1. amorphous ternary oxide containing gallium and zinc in a mole ratio of 1 to 2, Zn atom (bonded to 4 O; 2.47 Å from the defect) at an O vacancy (charge 0; the missing O was bonded to 1 Ga and 3 Zn; nearest metals Ga at 1.4 Å, Zn at 2.0 Å, Zn at 2.4 Å, Zn at 2.5 Å and Ga at 3.4 Å): LAK on r2SCAN geometries (remark: such values missed their lab check; a learned potential made the glass; includes a lasting rearrangement of the glass) nuclear quadrupole coupling constant C_Q of ⁶⁷Zn 29.0 MHz
2. oxidation of the Si–Ge bond in SiGe (modeled by the cluster SiH₃-GeH₃) by H₂O₂ combined with HF in aqueous solution, 3 further explicit waters, etchant at 1 mol/L, its parts already together, multistep oxidation: PBE0-D3(BJ)/SMD//B3LYP-D4 (remark: this method missed its lab check; ωB97M-V's barriers for Ge and SiGe are far above those from measured etch rates) Δ‡G at 25 °C (greatest increase from the reactants or any preceding local minimum) 116.1 kJ/mol, log10 of the Eyring rate constant per bond (s⁻¹) at 25 °C and 1 M preassociated etchant -7.6
3. monoclinic hafnium(IV) oxide, S_O-Fᵢ associate, charge 0, spin 1/2, on the O site with 3 Hf at a mean 2.08 Å, about C1 symmetry, nucleus: Hf with 7 O at 2.10 to 2.25 Å and 1 S at 2.55 Å, 2.55 Å from the atom with the most spin: PBEsol on HSE06 geometries (remark: this charge is never the stable one; the isotropic part lacks core polarization) ¹⁷⁷Hf Fermi contact hyperfine interaction -9.49 MHz, ¹⁷⁷Hf dipolar HFC A_dip (A∥ = A_iso + 2A_dip) 0.57 MHz
4. adlayer of iPr-amd on Al-terminated Ni2Al3(10-11), 1.93 nm² cell, iPr-amd: N,N'-diisopropylacetamidinate: rev-vdW-DF2 (remark: not checked against measurements) mean formation energy per adsorbate at 0.5 per nm², referenced to CH₄(g), NH₃(g) and H₂(g) 4.22 eV, mean formation energy per adsorbate at 1.0 per nm², referenced to CH₄(g), NH₃(g) and H₂(g) 4.24 eV, mean formation energy per adsorbate at 1.6 per nm², referenced to CH₄(g), NH₃(g) and H₂(g) 4.38 eV, mean formation energy per adsorbate at 2.1 per nm², referenced to CH₄(g), NH₃(g) and H₂(g) 4.55 eV
5. reaction MoO2(acac)2* → MoO2(CH3C(O)CC(CH3)O)(acac)* + H* on Mo(110) precovered with 9.1 NH per nm², 1.75 nm² cell, acac: acetylacetonate: harmonic transition-state theory on optB88-vdW//rev-vdW-DF2 (remark: the same calculation in rev-vdW-DF2 missed its lab check on clean surfaces' barriers; the layer rearranges into a higher form than its reference, and a lower one may exist; the layer has a lower arrangement that the search missed; may be too fast, as any rise to the separated fragments isn't counted) log10 of the forward rate constant in s⁻¹ at 200 °C 4.8, log10 of the forward rate constant in s⁻¹ at 300 °C 6.3, log10 of the forward rate constant in s⁻¹ at 400 °C 7.3
6. (101̄0)-oriented GaN with one Ga–NH₂ bond per surface Ga and one N–H bond per surface N, etch step *Ga + *NH2 + HF(g) + NH3(g) → *Ga-F + NH3(g) + NH3(g) (HF turning NH2 into NH3, with NH3 as the proton's relay), 0.99 nm² cell: r2SCAN+rVV10 vacuum-referenced highest occupied eigenvalue of the slab prior to the step -5.09 eV, lowest unoccupied level of the slab relative to the vacuum level before reaction -2.53 eV, top of the slab's occupied states relative to vacuum at the end of the step, with any evolved gas removed -5.39 eV, E_LUMO − E_vac of the slab (after the step, any gaseous product desorbed) -2.82 eV
7. gas-phase dissociation Cr(CO)5(CNMe) → Cr(CO)5 + CNMe, CNMe: methyl isocyanide: ωB97M-V//ωB97X-D3(BJ) (remark: not checked against measurements) ΔE_diss(0 K) 1.80 eV
8. hafnium zirconate (HfZrO₄) (#65), point defect Rh_Hf, with the pure elements as reservoirs: r2SCAN with HSE06 band edges (remark: not checked against measurements) formation energy with the Fermi level at midgap 8.85 eV, ground-state defect charge for E_F − E_V = E_g/2 -1 e
9. atomic O adsorbed on Si-terminated tetragonal WSi2(112) precovered with 16.9 Si per nm², 1.24 nm² cell: rev-vdW-DF2 (remark: this method missed its lab check on clean surfaces; the surface itself rearranges; the layer rearranges into a lower form than its reference; the layer has a lower arrangement that the search missed) ΔE_f [H₂O(g)/H₂(g) reference] -1.62 eV
10. wurtzite AlN (P63mc), Pd on Al's site, charge +2, spin 1/2, about Cs symmetry, nucleus: Al with 4 N at 1.87 to 1.96 Å, 3.21 Å from the atom with the most spin, mean of 2 alike: DD-PBE0 on HSE06 geometries (remark: the isotropic part lacks core polarization) ²⁷Al isotropic hyperfine coupling constant 4.19 MHz, axial part b of the aluminum-27 hyperfine interaction (A∥ = A_iso + 2b) 0.65 MHz
11. gaseous In(NH2), name: amidoindium: G0W0@ωB97X-D3(BJ)//ωB97X-D3(BJ) (remark: not checked against measurements) electron binding energy of occupied level 2, numbered downward from the highest with degenerate levels taken together 8.7 eV, electron binding energy of occupied level 3, numbered downward from the highest with degenerate levels taken together 13.4 eV, electron binding energy of occupied level 4, numbered downward from the highest with degenerate levels taken together 15.3 eV, electron binding energy of occupied level 5, numbered downward from the highest with degenerate levels taken together 23.8 eV, electron binding energy of occupied level 6, numbered downward from the highest with degenerate levels taken together 24.2 eV, electron binding energy of occupied level 7, numbered downward from the highest with degenerate levels taken together 25.3 eV
12. amorphous ternary oxide containing indium and zinc in a mole ratio of 1 to 3, In atom (bonded to 6 O; 3.95 Å from the defect) at interstitial H (charge -1; as H on metal; nearest metals Zn at 1.6 Å, Zn at 1.7 Å, Zn at 2.0 Å, Zn at 2.6 Å and Zn at 3.4 Å): DFT-r2SCAN (remark: such values missed their lab check, which had only other elements; a learned potential made the glass; usually not the lowest form at this charge) nuclear quadrupole interaction constant C_Q(¹¹⁵In) -164 MHz, η (EFG) 0.73
13. TiF₄* on Al₃Ti(110) (Al-terminated) with 17.1 H per nm² pre-adsorbed, 1.4 nm² cell: r2SCAN+rVV10//rev-vdW-DF2 (remark: the same calculation in rev-vdW-DF2 missed its lab check on clean surfaces; the search may have missed a lower arrangement of the layer; it binds differently on the clean surface) ΔΔE_ads vs. clean surface (positive = weaker binding) 1.50 eV
14. restructured α-cristobalite-phase SiO₂(101) with NH₂ present, after adsorbing 1.2 HF per square nanometre, removal of one surface atom as H2O(g), 1.63 nm² cell: rev-vdW-DF2//r2SCAN+rVV10 (remark: not checked against measurements; an upper bound; the surface is metastable, as it has a lower form) E_rem, lowest value among the sites found, any ligands sourced from the surface 4.02 eV
15. polar orthorhombic (Pca21) HfO2 with Y on 6.25% of the cation sites and H on 3.12% of the anion sites, stress-free, one quasi-random Hf30Y2O62H2 cell, uniform polarization reversal through the tetragonal structure: DFT-PBEsol (remark: the same calculation in r2SCAN+rVV10 missed its lab check; real films switch at far lower fields) intrinsic E_c from the steepest slope of the path (forward) 15.9 MV/cm, intrinsic coercive field for backward switching, from the steepest slope of the energy path 14.1 MV/cm
16. GaAl7N8 (Cm), Mn on Ga's site, an ordered alloy: DD-RSH-CAM (remark: this method missed its lab check on levels) zero-phonon line for electron capture in charge state 0 3.67 eV, lattice relaxation energy for electron capture by the 0 charge state 0.88 eV, ⟨ħω⟩ (e⁻ capture, initial q = 0) 88 meV, Huang–Rhys factor S (lower bound, electron capture, q = 0) 10.1, classical energy barrier to non-radiative electron capture by the defect in charge state 0 2.19 eV, PL band maximum ħω_max for radiative capture of a CBM electron in charge state 0 2.78 eV